First-principles data

* BaMgAl$_{2}$Ga (F222): OFR2 electronic DOS in a window of about ±0.4 eV centered on the Fermi energy 0.362 states/eV per atom, enthalpy of mixing ΔH$_{mix}$ from the I-4m2 end members BaMgGa$_{3}$ and BaMgAl$_{3}$ 31.58 meV atom⁻¹